## Ge(100)-(2×1), with one SH and one H on each dimer, and every SH on the same side of the row, band of the Ge-S stretch of SH bonded to Ge (one mode per cell) at the reacting site after the step S-H* + MoO2Cl2 → S-MoO2Cl* + HCl, 1.3 nm² cell
rev-vdW-DF2 results
remark: not checked against measurements; the product may have lower forms
infrared intensity per cell for polarization perpendicular to the surface: 3.7 km/mol

## α-cristobalite SiO2(101) slab bearing 4.9 single silanols (≡Si-OH) per square nanometer of surface, band of the bend of OH bonded to Si (mixed with the Si-O stretch of OH bonded to Si; motion of the slab's own bonds; the 2nd highest in wavenumber of 3 such; one mode per cell) at the reacting site after the step Ta-O-H* + HfCl4 → Ta-O-HfCl3* + HCl (earlier: TaCl5 binds at O-H and loses Cl as HCl, then H2O replaces the grafted group's Cl with OH, releasing HCl (four times)), 1.6 nm² cell
PBEsol results
remark: not checked against measurements; the product may have lower forms; rough, from few k-points
IR intensity per cell summed over both in-plane directions: 190 km/mol

## amorphous InGaZnO4 with a surface OH density of 6.9 nm⁻², band of the antisymmetric Si-O stretch of O bonded to Ga and Si (mixed with the Ga-O stretch of O bonded to Ga and Si; one mode per cell) at the reacting site after the step O-H* + O-SiH3* → (O)2SiH2* + H2 (earlier: SiH3(NiPr2) binds at O-H and loses NiPr2 as HNiPr2), 1.2 nm² cell
r²SCAN+rVV10 results
remark: not checked against measurements; one small patch, and a learned potential made the glass; the product may have lower forms
infrared intensity per cell for polarization perpendicular to the surface: 0.2 km/mol

## La2O3(0001) (hexagonal, hydroxylated, 10.0 OH/nm²), band of the bend of OH bonded to three La (mixed with the bend of OH bonded to Hf and La; the 2nd highest in wavenumber of 4 such; one mode per cell) at the reacting site after the step O-H* + O-HfCl3* → (O)2HfCl2* + HCl (earlier: HfCl4 binds at O-H and loses Cl as HCl), 1.2 nm² cell
r²SCAN+rVV10 results
remark: not checked against measurements; one of several forms of this termination; the product may have lower forms
infrared intensity per cell for polarization perpendicular to the surface: 20 km/mol

## β-Si3N4(0001) covered with NH2 (6.0 nm⁻²) and NH (6.0 nm⁻²), band of the rock of CH3 bonded to N (mixed with the antisymmetric N-C stretch of CH3 bonded to N; the 4th highest in wavenumber of 4 such; one mode per cell) at the reacting site after the step N-H* + SiMe3(NMe2) → N-SiMe2(NMe2)* + CH4, 1.5 nm² cell
r²SCAN+rVV10 results
remark: not checked against measurements; the product may have lower forms
infrared intensity per cell for polarization perpendicular to the surface: 0.3 km/mol

## OH-terminated monoclinic ZrO2(001) (7.5 bridging OH nm⁻²), band of the Zr-O stretch of O bonded to Mo and Zr (one mode per cell) at the reacting site after the step O-H* + MoO2Cl2 → O-MoO2Cl* + HCl, 1.1 nm² cell
rev-vdW-DF2 results
remark: not checked against measurements; the product may have lower forms; less sure, as it couples to atoms that were held
infrared intensity per cell for polarization perpendicular to the surface: 2.3 km/mol

## Si(100)-(2×1), with one OH and one H on each dimer, and every OH on the same side of the row, band of the symmetric Hf-Cl stretch of Cl bonded to Hf (mixed with the motion of the slab's own bonds; one mode per cell) at the reacting site after the step O-H* + O-HfCl3* → (O)2HfCl2* + HCl (earlier: HfCl4 binds at O-H and loses Cl as HCl), 1.2 nm² cell
PBEsol results
remark: not checked against measurements; the product may have lower forms; less sure, as it couples to atoms that were held; rough, from few k-points
IR intensity per cell summed over both in-plane directions: 53 km/mol

## GaN(10-10) with NH2 and H coadsorbed one per site on all first-layer Ga and N atoms respectively, band of the rock of CH3 bonded to Si (the 3rd highest in wavenumber of 3 such; one mode per cell) at the reacting site after the step N-H* + SiMe3(NMe2) → N-SiMe3* + HNMe2, 1.0 nm² cell
PBEsol results
remark: not checked against measurements; another conformer than in r2SCAN+rVV10; the product may have lower forms
infrared intensity per cell for polarization perpendicular to the surface: 0.0 km/mol

## Si0.5Ge0.5(100)-(2×1), with one H on each dimer atom, band of the N-C stretch of CH2 bonded to C and N (mixed with the C-C stretch of CH3 bonded to C; the lower in wavenumber of 2 such; one mode per cell) at the reacting site after the step Si-H* + Hf(NEtMe)4 → Si-Hf(NEtMe)3* + HNEtMe, 1.2 nm² cell
PBEsol results
remark: not checked against measurements; one random arrangement of the alloy; the product may have lower forms
infrared intensity per cell for polarization perpendicular to the surface: 0.7 km/mol

## zincblende ZnS(110) surface with one H2S adsorbed per surface Zn atom and 1/3 of the molecules dissociated to SH + H, band of the S-H stretch of hydrogen-bonded SH2 bonded to Zn (the lower in wavenumber of 2 such; one mode per cell) at the reacting site before the step S-H* + HfCl4 → S-HfCl3* + HCl, 1.2 nm² cell
PBEsol results
remark: not checked against measurements
infrared intensity per cell for polarization perpendicular to the surface: 0.5 km/mol

## fluorinated α-Al2O3(0001), with 15.3 bridging F per nm², band of the symmetric Al-F stretch of F bonded to two Al (mixed with the skeletal bend at Al bonded to three F and three O; one mode per cell), 1.4 nm² cell
PBEsol results
remark: not checked against measurements; less sure, as it couples to atoms that were held
infrared intensity per cell for polarization perpendicular to the surface: 660 km/mol

## Mo(110)-(2×1)-O surface, 0.5 ML O in threefold hollows, band of the symmetric C-H stretch of CH3 bonded to N (one mode per cell) at the reacting site after the step SiMe3(NMe2) → SiMe3* + NMe2*, 1.1 nm² cell
PBEsol results
remark: not checked against measurements; the product may have lower forms
infrared intensity per cell for polarization perpendicular to the surface: 5.6 km/mol

## AlN(10-10) with NH2 and H coadsorbed one per site on all first-layer Al and N atoms respectively, band of the Hf-N stretch of NH2 bonded to Hf (mixed with the antisymmetric Al-N stretch of NH bonded to three Al; one mode per cell) at the reacting site before the step N-H* + N-Hf(NH2)3* → (N)2Hf(NH2)2* + NH3 (earlier: HfCl4 binds at N-H and loses Cl as HCl, then NH3 replaces the grafted group's Cl with NH2, releasing HCl (three times)), 0.9 nm² cell
r²SCAN+rVV10 results
remark: not checked against measurements; less sure, as it couples to atoms that were held
infrared intensity per cell for polarization perpendicular to the surface: 10 km/mol

## Ir(111) with no preadsorbed species, band of the symmetric C-H stretch of CH3 bonded to C (the lower in wavenumber of 2 such; one mode per cell) at the reacting site before the step ZnEt* → Zn* + Et* (earlier: ZnEt2 dissociates at its bond to Et), 1.0 nm² cell
r²SCAN+rVV10 results
remark: not checked against measurements; noisy force constants
infrared intensity per cell for polarization perpendicular to the surface: 0.0 km/mol

## Au(111) with no preadsorbed species, band of the symmetric N-C stretch of CH3 bonded to N (one mode per cell) at the reacting site after the step SiMe3(NMe2) → SiMe3* + NMe2*, 1.2 nm² cell
rev-vdW-DF2 results
remark: not checked against measurements; the real surface's full reconstruction is left out; the product may have lower forms
infrared intensity per cell for polarization perpendicular to the surface: 13 km/mol

## 4H-SiC(0001):OH (1 OH per top Si), band of the O-H stretch of weakly hydrogen-bonded OH bonded to Hf and Si (one mode per cell) at the reacting site after the step O-H* + HfCl4 → O-HfCl3* + HCl, 1.0 nm² cell
PBEsol results
remark: not checked against measurements; an idealized termination; the product may have lower forms; rough, from few k-points
IR intensity per cell summed over both in-plane directions: 450 km/mol

## O/Ru(0001) at θ = 1/4 ML, hcp hollow sites, (2×2), band of the antisymmetric C-H stretch of CH3 bonded to N (the higher in wavenumber of 2 such; one mode per cell) at the reacting site after the step SiMe3(NMe2) → SiMe3* + NMe2*, 1.0 nm² cell
rev-vdW-DF2 results
remark: not checked against measurements; the product may have lower forms
infrared intensity per cell for polarization perpendicular to the surface: 1.9 km/mol

## hydroxylated (-111) surface of monoclinic HfO2 with 2.3 terminal OH/nm² and 2.3 bridging OH/nm², band of the bend of OH bonded to Hf (one mode per cell) at the reacting site before the step O-H* + ZrCl4 → O-ZrCl3* + HCl, 1.3 nm² cell
rev-vdW-DF2 results
remark: not checked against measurements
infrared intensity per cell for polarization perpendicular to the surface: 23 km/mol